First-principles data

compound & symmetry & case & method & remark & bulk resistivity at room temperature [μΩ·cm] \\
\hline
In3NAsSb & P3m1, No. 156 & +1% uniaxial strain along [1-100] & DFT (r2SCAN) & doubtful & 110.1 \\
TaAu & P4/mmm, No. 123 & on the lattice of TaPt & DFT (r2SCAN) & - & 10.1 \\
NiAuAl2 & P3m1 & - & DFT-PBEsol & - & 13.4 \\
TiTaAlC & P63mc, No. 186 & - & DFT-PBEsol & - & 14.6 \\
In2GaTe3 & P-3m1, No. 164 & -1% biaxial strain in the (0001) plane & DFT (r2SCAN) & - & 31.8 \\
TiZnAl2 & I4/mmm, No. 139 & - & DFT-PBEsol & - & 19.1 \\
Ba4Cu & Pm-3m, No. 221 & - & DFT-PBEsol & doubtful & 76.2 \\
TiCuAl4 & P3m1, No. 156 & - & DFT-PBEsol & - & 29.8 \\
ZrTi2Ag & P4/mmm, No. 123 & - & DFT (r2SCAN) & - & 46.5 \\
SrRhZn & P4/nmm, No. 129 & - & DFT (r2SCAN) & - & 17.5 \\
TiIr3 & Pm-3m, No. 221 & on the lattice of TiNi3 & DFT (r2SCAN) & - & 4.5 \\
ScAlSn & Cmcm, No. 63 & - & DFT (r2SCAN) & - & 26.0 \\